Calculated properties

crystal & symmetry & case & theory & remark & result \\
\hline
ZnMoTeO$_6$ & P2$_1$2$_1$2 & O vacancy ($\mathrm{V_{O}}$), site 4c at 0.15 0.28 0.57 & DD-RSH-CAM & - & (+1/+2) level relative to the valence band maximum 3.21 eV; (+1/+2) level's depth below the conduction band minimum 1.81 eV \\
BiInS$_3$ & P2$_1$/m & S-site N ($\mathrm{N_{S}}$), site 2e at 0.75 0.25 0.48 & r2SCAN+rVV10 with HSE06 band edges & - & (-1/+3) level relative to the valence band maximum 0.53 eV; (-1/+3) level's depth below the conduction band minimum 1.44 eV \\
B1 magnesium monoxide & - & Na–Sc defect pair ($\mathrm{Na_{Mg}}$–$\mathrm{Sc_{Mg}}$) & DFT-HSE06 & at or just beyond a band edge in HSE06 & (-1/0) level relative to the valence band maximum 6.66 eV; (-1/0) level's depth below the conduction band minimum -0.12 eV \\
alpha-quartz germanium(IV) oxide & P3$_1$21 & Y–H defect pair ($\mathrm{Y_{Ge}}$–$\mathrm{H_{i}}$) & PBE0 & - & (0/+1) level relative to the valence band maximum 1.66 eV \\
Ba$_2$ZnBi$_2$ & Ibam & Bi-site C ($\mathrm{C_{Bi}}$) & r2SCAN+rVV10 with HSE06 band edges & further charges may be stable & (-1/+1) level relative to the valence band maximum 0.06 eV; (-1/+1) level's depth below the conduction band minimum 0.49 eV \\
hafnium zirconate & Pc & F–Sr defect pair ($\mathrm{F_{O}}$–$\mathrm{Sr_{Hf}}$), an ordered alloy & DFT-HSE06 & the host may rearrange around F_O–Sr_Hf(+1) & (-1/+1) level relative to the valence band maximum 1.06 eV; (-1/+1) level's depth below the conduction band minimum 4.53 eV \\
AgCuHgSiS4 & I-4 & Ag on Hg's site & r2SCAN with HSE06 band edges & - & (-1/0) level relative to the valence band maximum 0.10 eV; (-1/0) level's depth below the conduction band minimum 1.36 eV \\
hexagonal WSi2 & P6222 & C on Si's site & r2SCAN with HSE06 band edges & - & (-4/-2) level relative to the valence band maximum 0.23 eV; (-4/-2) level's depth below the conduction band minimum 0.20 eV \\
Cu$_2$HfTe$_2$S & C2/m & Tm substituting for Cu, 4i site at (0.05, 0, 0.14) & r2SCAN with HSE06 band edges & 4f levels left out & (+1/+2) level relative to the valence band maximum 0.29 eV; (+1/+2) level's depth below the conduction band minimum 0.11 eV; (0/+1) level relative to the valence band maximum 0.38 eV; (0/+1) level's depth below the conduction band minimum 0.03 eV \\
wurtzite BeO & P63mc & B on Be's site next to interstitial H & PBE0 & - & (0/+2) level relative to the valence band maximum 4.90 eV; (-2/0) level relative to the valence band maximum 7.98 eV \\
actinium(III) chloride & P6$_3$/m & Cl vacancy ($\mathrm{V_{Cl}}$) & r2SCAN+rVV10 with HSE06 band edges & - & (0/+1) level relative to the valence band maximum 4.75 eV; (0/+1) level's depth below the conduction band minimum 1.62 eV; (-1/0) level relative to the valence band maximum 5.79 eV; (-1/0) level's depth below the conduction band minimum 0.58 eV \\
uranyl dichloride & Pnma & U-site vanadium & DFT-HSE06 & - & (0/+1) level relative to the valence band maximum 1.68 eV; (0/+1) level's depth below the conduction band minimum 1.75 eV; (-1/0) level relative to the valence band maximum 1.77 eV; (-1/0) level's depth below the conduction band minimum 1.66 eV \\
half-Heusler TiPtGe & F-43m & Ti vacancy & r2SCAN with HSE06 band edges & - & (0/+1) level relative to the valence band maximum 0.42 eV; (0/+1) level's depth below the conduction band minimum 1.20 eV; (-1/0) level relative to the valence band maximum 0.50 eV; (-1/0) level's depth below the conduction band minimum 1.13 eV; (-2/-1) level relative to the valence band maximum 0.59 eV; (-2/-1) level's depth below the conduction band minimum 1.03 eV \\
baddeleyite-type hafnium(IV) oxide & - & Al–Y defect pair ($\mathrm{Al_{Hf}}$–$\mathrm{Y_{Hf}}$) & DFT-HSE06 & the host may rearrange around Al_Hf–Y_Hf(0) & (-2/0) level relative to the valence band maximum 1.47 eV; (-2/0) level's depth below the conduction band minimum 4.22 eV \\
BaZrF6 & Cmme & interstitial F & DFT-HSE06 & - & (0/+1) level relative to the valence band maximum 0.94 eV; (0/+1) level's depth below the conduction band minimum 7.77 eV; (-1/0) level relative to the valence band maximum 2.35 eV; (-1/0) level's depth below the conduction band minimum 6.37 eV \\
Ba$_2$Zr$_7$O$_{16}$ & R-3 & Zr self-interstitial ($\mathrm{Zr_{i}}$) & r2SCAN with HSE06 band edges & further charges may be stable & (+3/+4) level relative to the valence band maximum 3.71 eV; (+3/+4) level's depth below the conduction band minimum 1.72 eV; (+2/+3) level relative to the valence band maximum 4.30 eV; (+2/+3) level's depth below the conduction band minimum 1.12 eV; (+1/+2) level relative to the valence band maximum 4.50 eV; (+1/+2) level's depth below the conduction band minimum 0.93 eV \\
Y4Zr3O12 & P-1 & Mg on Y's site, site 2i at 0.3 0.13 0.61 & DD-RSH-CAM & - & (+1/+2) level relative to the valence band maximum 1.54 eV; (+1/+2) level's depth below the conduction band minimum 5.61 eV; (-1/+1) level relative to the valence band maximum 1.98 eV; (-1/+1) level's depth below the conduction band minimum 5.18 eV \\
Cd$_3$Te$_2$Se & Cc & Se-site F ($\mathrm{F_{Se}}$) & DD-RSH-CAM & - & (-1/+1) level relative to the valence band maximum 1.68 eV; (-1/+1) level's depth below the conduction band minimum 0.20 eV \\
TbSF & P4/nmm & H interstitial ($\mathrm{H_{i}}$) & DD-RSH-CAM & 4f levels left out & (0/+1) level relative to the valence band maximum 2.61 eV; (0/+1) level's depth below the conduction band minimum 0.02 eV \\
K2NiF4-type dicalcium germanate & - & O self-interstitial ($\mathrm{O_{i}}$) & r2SCAN with HSE06 band edges & further charges may be stable & (0/+1) level relative to the valence band maximum 0.81 eV; (0/+1) level's depth below the conduction band minimum 4.27 eV; (-2/0) level relative to the valence band maximum 2.74 eV; (-2/0) level's depth below the conduction band minimum 2.34 eV \\
Cd$_2$ZnTe$_3$ & Cc & Te-site F ($\mathrm{F_{Te}}$), site 4a at 0.14 0.08 0.38 & r2SCAN+rVV10 with HSE06 band edges & - & (-1/+1) level relative to the valence band maximum 1.05 eV; (-1/+1) level's depth below the conduction band minimum 0.71 eV \\
diamond-cubic germanium & - & Al–F defect pair ($\mathrm{Al_{Ge}}$–$\mathrm{F_{i}}$) & DFT-HSE06 & - & (-2/0) level relative to the valence band maximum 0.57 eV; (-2/0) level's depth below the conduction band minimum 0.18 eV \\
potassium monouranate & I4/mmm & U-site Co ($\mathrm{Co_{U}}$) & DFT-HSE06 & - & (+1/+2) level relative to the valence band maximum 0.34 eV; (+1/+2) level's depth below the conduction band minimum 3.58 eV; (-2/+1) level relative to the valence band maximum 1.38 eV; (-2/+1) level's depth below the conduction band minimum 2.54 eV; (-3/-2) level relative to the valence band maximum 2.27 eV; (-3/-2) level's depth below the conduction band minimum 1.64 eV \\
monoclinic ZrO2 & P21/c & F on O's site next to La on Zr's site & DFT-HSE06 & the host may rearrange around F_O–La_Zr(+2) & (+1/+2) level relative to the valence band maximum 0.29 eV; (+1/+2) level's depth below the conduction band minimum 4.91 eV \\